Computed values

Formula & Symmetry & System & Functional & Distance between the C-C neighbours that the load stretches most (at 42.5% tensile strain) [Å] \\
\hline
cubic C & #227 & tensile axis ∥ [100], all other σ$_{ij}$ = 0 & r²SCAN & 1.821 \\